Calculated properties

Within PBEsol, orthorhombic Zr4Pd4Li3Ag (space group Imm2) (remark: doubtful: the cell and its end members may not have kept one structure) is found to have an energy relative to the composition-weighted average of ZrPdAg and ZrPdLi in their I4mm forms of -9.841 meV per atom.